Computed values

Calculations on substitutional nitrogen on the tellurium site (NTe) in MgZnTe2 [I-42d] (in the growth limit that most favours this defect) with r2SCAN+rVV10 with HSE06 band edges yield a defect formation energy of the +1 charge state for E_F at the valence band edge of 3.45 eV, a defect formation energy of the 0 charge state for E_F at the valence band edge of 2.76 eV and a defect formation energy of the -1 charge state for E_F at the valence band edge of 2.87 eV.
Calculations on a neutral rubidium-site vacancy (VRb) in Rb2CdP2O7 [P21/c] (4e site (0.24, 0.02, 0.39), under Rb-rich conditions) with r2SCAN meta-GGA yield a formation energy of 5.35 eV.
With r2SCAN meta-GGA, we obtain for a neutral manganese-site vacancy (VMn) in MnFe3B4 [Pm] (under manganese-rich conditions) a formation energy of 2.25 eV.
With r2SCAN meta-GGA, we obtain for a La3FeSiS7(10-10) slab [P63] (outermost layer a half layer of Fe, subsurface S, from the bulk band edges) a CBM depth below vacuum of 3.24 eV.
Calculations on a statistically disordered mixed crystal of GaxFe1−xP (x = 0.75) [F-43m] with r2SCAN meta-GGA yield a mean separation between nearest-neighbor gallium and phosphorus atoms of 2.36 Å and a mean separation between nearest-neighbor iron and phosphorus atoms of 2.33 Å.
With HSE06 hybrid DFT, we obtain for the (11-1) surface of KSi2P3 [C2/c] (ending in Si over 2 P and 2 P, from the bulk band edges) an ionisation energy of 5.35 eV.
Calculations on the (22-1) surface of KYW2O8 [C2/c] (ending in O over KWO) with r2SCAN meta-GGA yield a filled surface-state position with respect to the VB maximum of 0.23 eV and a mean in-plane tensile surface stress of 0.6 N/m.
With r2SCAN with HSE06 band edges, we obtain for substitutional carbon on the oxygen site (CO) in ZnSeO3 [Pnma] (Wyckoff 8d, x = 0.19, y = 0.08, z = 0.37) (remark: further charges may be stable) an E(1-/2-) - E_VBM of 2.78 eV and an E_CBM - E(1-/2-) of 2.40 eV.